Computed values

gas-phase proton-transfer reaction RhF6 + CH3SH → Rh(CH3S)F5 + HF | PW6B95-D3(BJ)//ωB97X-D3(BJ) (remark: the same calculation in ωB97M-V missed its lab check on transition metals' reaction enthalpies; spin-contaminated; a ground state's spin is unsure; a species has a lower, rearranged form) | reaction enthalpy ΔHr (298 K) -226.8 kJ mol⁻¹
the gas-phase protolysis Hf(N(CH3)2)3Cp + CH3OH → Hf(N(CH3)2)3(CH3O) + CpH | ωB97M-V//ωB97X-D3(BJ) (remark: this method missed its lab check on transition metals' reaction enthalpies) | reaction enthalpy ΔHr (298 K) 12.7 kJ mol⁻¹ | ΔGr at 1 bar and 100 °C 0.1 kJ mol⁻¹ | ΔGr at 1 bar and 200 °C -1.9 kJ mol⁻¹ | ΔGr at 1 bar and 300 °C -3.7 kJ mol⁻¹ | ΔGr at 1 bar and 400 °C -5.2 kJ mol⁻¹
the gas-phase abstraction RhH(CO)4 + CF3 → Rh(CO)4 + CHF3 | ωB97M-V//ωB97X-D3(BJ) (remark: this method missed its lab check on transition metals' reaction enthalpies) | reaction enthalpy ΔHr (298 K) -157.1 kJ mol⁻¹ | ΔGr at 1 bar and 100 °C -157.2 kJ mol⁻¹ | ΔGr at 1 bar and 200 °C -157.0 kJ mol⁻¹ | ΔGr at 1 bar and 300 °C -156.6 kJ mol⁻¹ | ΔGr at 1 bar and 400 °C -156.1 kJ mol⁻¹
homogeneous gas reaction in which Co(CH2CHCH2)(CO)3 and BCl3 swap ligands to yield CoCl(CO)3 and BCl2CH2CHCH2 | r2SCAN-D4//ωB97X-D3(BJ) (remark: not checked against measurements) | reaction enthalpy ΔHr (298 K) 58.4 kJ mol⁻¹
gas-phase proton-transfer reaction Ta(CH3)3Cl2 + N2H4 → Ta(NH2NH)(CH3)2Cl2 + CH4 | CCSD(T)//ωB97X-D3(BJ) (remark: the same calculation in ωB97M-V missed its lab check on transition metals' reaction enthalpies) | reaction enthalpy ΔHr (298 K) -164.9 kJ mol⁻¹
gas-phase proton-transfer reaction BCl2NH2 + NH3 → BCl(NH2)2 + HCl | CCSD(T)//ωB97X-D3(BJ) | reaction enthalpy ΔHr (298 K) -15.2 kJ mol⁻¹
gas-phase silylation Cu(hfac)(cod) + SiH4 → Cu(SiH3)(cod) + Hhfac, Hhfac: hexafluoroacetylacetone (enol), cod: 1,5-cyclooctadiene, hfac: hexafluoroacetylacetonate | ωB97M-V//ωB97X-D3(BJ) (remark: not checked against measurements) | reaction enthalpy ΔHr (298 K) 144.2 kJ mol⁻¹ | ΔGr at 1 bar and 100 °C 116.3 kJ mol⁻¹ | ΔGr at 1 bar and 200 °C 108.8 kJ mol⁻¹ | ΔGr at 1 bar and 300 °C 101.3 kJ mol⁻¹ | ΔGr at 1 bar and 400 °C 93.8 kJ mol⁻¹
homogeneous gas reaction in which AlHCl2 and BH3 swap ligands to yield AlH2Cl and BH2Cl | ωB97M-V//ωB97X-D3(BJ) (remark: not checked against measurements) | reaction enthalpy ΔHr (298 K) 57.9 kJ mol⁻¹ | ΔGr at 1 bar and 100 °C 53.9 kJ mol⁻¹ | ΔGr at 1 bar and 200 °C 52.9 kJ mol⁻¹ | ΔGr at 1 bar and 300 °C 51.9 kJ mol⁻¹ | ΔGr at 1 bar and 400 °C 50.9 kJ mol⁻¹
gas-phase ligand exchange Rh(EtCp)(CO)2 + AlCl3 → RhCl(CO)2 + Al(EtCp)Cl2 | PBE0-D3(BJ)//ωB97X-D3(BJ) (remark: not checked against measurements) | reaction enthalpy ΔHr (298 K) 139.2 kJ mol⁻¹
the gas-phase protolysis MoO2I2 + (CH3)3CNH2 → MoO2((CH3)3CNH)I + HI | r2SCAN-D4//ωB97X-D3(BJ) (remark: the same calculation in ωB97M-V missed its lab check on transition metals' reaction enthalpies) | reaction enthalpy ΔHr (298 K) 18.1 kJ mol⁻¹
gas-phase Br/N(CH3)2 exchange between ScBr3 and Al(N(CH3)2)3 yielding Sc(N(CH3)2)Br2 and Al(N(CH3)2)2Br | PW6B95-D3(BJ)//ωB97X-D3(BJ) (remark: not checked against measurements) | reaction enthalpy ΔHr (298 K) -3.1 kJ mol⁻¹
homogeneous gas reaction in which PtCl2(CO)2 and GeH4 swap ligands to yield PtHCl(CO)2 and GeH3Cl | PW6B95-D3(BJ)//ωB97X-D3(BJ) (remark: not checked against measurements) | reaction enthalpy ΔHr (298 K) -41.6 kJ mol⁻¹
the gas-phase abstraction Ru(cymene)(tmm) + F → Ru(cyclo[C(CH(CH3)2)CHCHC(CH2)CHCH])(tmm) + HF, cymene: p-cymene, tmm: trimethylenemethane | r2SCAN-D4//ωB97X-D3(BJ) (remark: the same calculation in ωB97M-V missed its lab check on transition metals' reaction enthalpies) | reaction enthalpy ΔHr (298 K) -198.7 kJ mol⁻¹
homogeneous gas reaction in which SiH3N(CH3)2 and SiF4 swap ligands to yield SiH2FN(CH3)2 and SiHF3 | CCSD(T)//ωB97X-D3(BJ) (remark: not checked against measurements) | reaction enthalpy ΔHr (298 K) -11.6 kJ mol⁻¹
the gas-phase abstraction YCl3 + SiCl3 → YCl2 + SiCl4 | PW6B95-D3(BJ)//ωB97X-D3(BJ) (remark: the same calculation in ωB97M-V missed its lab check on transition metals' reaction enthalpies) | reaction enthalpy ΔHr (298 K) 58.8 kJ mol⁻¹
homogeneous gas reaction in which HfH3(CH3O) and SiH4 swap ligands to yield HfH4 and SiH3OCH3 | r2SCAN-D4//ωB97X-D3(BJ) (remark: not checked against measurements) | reaction enthalpy ΔHr (298 K) 146.1 kJ mol⁻¹